Computed values

Within DFT (PBE), an atomically thin sheet of HfSnS2Se2 (+3% in-plane uniaxial strain perpendicular to the shortest lattice vector) (remark: doubtful) is found to have a longest distance from S to its first shell of neighbours of 3.060 Å.
δ-Pd2Al3 was studied in EAM (force field), where its volume equals 17.7 Å³/atom.
ordered Ge1.5Si1.5N4 (C2) (biaxial ε∥ = -2%, (010) plane) was studied in DFT (PBEsol), where its volume equals 10.3 Å³/atom.
Li4V3Co3O12 (F222) was studied in PBE+U, where its volume equals 9.6 Å³/atom.
Within DFT (PBEsol), VZrCN (P3m1) is found to have a net magnetic moment of 0.10 μB/atom.
BaZr3 (Fm-3m) was studied in PBE+SOC, where its computed band gap equals 0.00 eV.
Within optB88-vdW, cubic CaRuO3 (using the SrRuO3 cell parameters) is found to have a density of states within about 0.2 eV of the Fermi level of 0.453 states/eV per atom, a spin polarisation near the Fermi level of -3.70 % and a largest spin moment on one atom of 1.310 μB.
Within PET-OMAD-S (machine-learned potential), GaIn2BN4 (Cm) (at p = 6 GPa) is found to have a volume of 11.5 Å³/atom.